Simulation summary

Formula & System & Theory & Remark & Result \\
\hline
Pd(111) on ZrO2(001) (tetragonal zirconia structure) & - & r2SCAN+rVV10 & this method failed a lab check: a work of adhesion's change between two substrates & ideal work of separation 1.22 J/m^2; adhesion energy Wad (capped at twice the metal's surface energy) 1.22 J/m^2; wetting angle 111 ° \\
Al0.25Ga0.75As/GaAs(001) heterojunction with an interfacial F interstitial & 1.56×10¹⁴ cm⁻² & HSE06 & - & E(interstitial in GaAs bulk) − E(main interface site) 0.62 eV; interfacial interstitial energy relative to the main interface site 0.00 eV; E(interstitial in Al0.25Ga0.75As bulk) − E(main interface site) 0.03 eV \\
monoclinic NbSe3(001)/cubic CsHgF3(100) junction & - & r2SCAN+rVV10 & - & shortest interatomic distance across the interface 2.01 Å; interfacial dipole energy -0.32 eV \\
P42/mnm MoO2(100) on C2/m Pt3Si(110) & - & r2SCAN+rVV10 & - & ideal work of separation 1.86 J/m^2; shortest interatomic distance across the interface 1.65 Å; ΔΦ (MoO2 relative to Pt3Si) 0.77 eV \\
orthorhombic BaCO3(100)/rhombohedral Ga2O3(10-11) junction & - & r2SCAN+rVV10 & - & ideal work of separation 1.06 J/m^2; shortest interatomic distance across the interface 2.00 Å; interfacial dipole energy -2.19 eV \\
interstitial H at the ZrB2(0001)/GaN(0001) interface & 0.71×10¹⁴ cm⁻² & r2SCAN & an idealized interface; this method failed its lab check on Si and Ge & electron Schottky barrier height shift, doped minus undoped -0.04 eV \\
hexagonal ThIr5(10-10)/tetragonal Si3Ge(210) [diamond structure (310)] & - & r2SCAN+rVV10 with HSE06 band edges & this method failed a lab check: a barrier's change between two metals on one substrate & electron injection barrier 0.52 eV; hole injection barrier 0.31 eV \\
hexagonal MoTe2(0001)/cubic MgSe2(110) heterointerface & - & r2SCAN+rVV10 with HSE06 band edges & - & valence band offset (MoTe2 relative to MgSe2) 0.66 eV; conduction band offset (MoTe2 relative to MgSe2) -0.79 eV \\
Si/Sr0.6Si0.4O1.4 interface & - & r2SCAN & a learned potential made the glass; this method failed its lab check & density of the dielectric 3.688 g/cm³; optical permittivity of the dielectric 2.688 \\
hexagonal NiAs(10-10)/trigonal Te(10-10) & - & r2SCAN+rVV10 with HSE06 band edges & this method failed a lab check: a barrier's change between two metals on one substrate & electron injection barrier 0.37 eV; hole injection barrier 0.05 eV \\
tetragonal AuBr(001)/cubic Ag3PO4(100) junction & - & r2SCAN+rVV10 & - & ideal work of separation 0.40 J/m^2; shortest interatomic distance across the interface 2.89 Å; interfacial dipole energy -0.93 eV \\
Pm-3m YAg(100) on Fd-3m ZnCr2O4(100) & - & r2SCAN+rVV10 & this method failed a lab check: work of separation & ideal work of separation 3.98 J/m^2 \\
tetragonal In(101)/hexagonal AgCoO2(0001) junction & - & r2SCAN+rVV10 & this method failed a lab check: work of separation & ideal work of separation 2.28 J/m^2 \\
NiAs2 on diamond(111) & - & r2SCAN with HSE06 band edges & this method failed its lab check & electron injection barrier 3.97 eV; hole injection barrier 1.32 eV \\
tetragonal Zr3GeO8(001)/rhombohedral SbI3(10-11) junction & - & r2SCAN+rVV10 & - & ideal work of separation 0.41 J/m^2; shortest interatomic distance across the interface 2.04 Å; interfacial dipole energy -0.27 eV \\
Ni(001) on SnO2(101) (rutile structure) & - & r2SCAN+rVV10 & - & equilibrium interfacial distance d0 1.37 Å \\
cubic Na2Te(111)/hexagonal CdSe(0001)A junction & - & r2SCAN+rVV10 & - & ideal work of separation 0.54 J/m^2; shortest interatomic distance across the interface 2.85 Å; interfacial dipole energy -1.82 eV \\
tetragonal MgSiAs2(110)/tetragonal Si3Ge(210) [diamond structure (310)] heterointerface & - & r2SCAN+rVV10 with HSE06 band edges & - & valence band offset (MgSiAs2 relative to Si3Ge) -0.85 eV; conduction band offset (MgSiAs2 relative to Si3Ge) 0.09 eV \\
ZrO2 with a crystalline MoVN2 overlayer & - & r2SCAN with HSE06 band edges & a learned potential made the glass; doubtful & hole injection barrier 4.144 eV \\
Pd(111) on top of MgTiO3(0001) (ilmenite type) & - & r2SCAN+rVV10 with HSE06 band edges & - & electron injection barrier 2.77 eV \\
F-43m AlP(110) on P-4m2 AlGaAs2(100) [zincblende (110)], fit 3 & - & r2SCAN+rVV10 with HSE06 band edges & this method missed its lab check & valence band offset (AlP relative to AlGaAs2) -0.94 eV; conduction band offset (AlP relative to AlGaAs2) -0.42 eV \\
P-3m1 Ta2C(0001) on P63/mmc InSe(0001) & - & r2SCAN+rVV10 & - & shortest interatomic distance across the interface 2.53 Å; interfacial dipole energy -0.06 eV \\
tetragonal CoPt(001)/hexagonal ZnO(11-20) junction & - & r2SCAN+rVV10 & - & shortest interatomic distance across the interface 2.03 Å; interfacial dipole energy -0.45 eV \\
YH2 on 4H-SiC(0001) & - & r2SCAN & - & interfacial energy per unit area (γ_int) 1.47 J/m^2 \\